Q: What does r2SCAN+rVV10 give for the ligand transfer F* + TiCl4 → Cl* + TiFCl3, which hands Cl to a top In atom (originally bonded to 6 F) on InF3(01-12) (1.17 nm² surface cell)?
A: The product-state length of the new Cl-In bond is 2.55 Å.

Q: What does r2SCAN+rVV10 give for the ligand transfer F* + SOCl2 → Cl* + SOFCl, which hands Cl to a top In atom (originally bonded to 3 O and 3 F) on fluorinated bixbyite In2O3(111), with 3.4 F per nm² (1.78 nm² cell) (remark: the product has a lower form)?
A: The product-state length of the new Cl-In bond is 2.38 Å.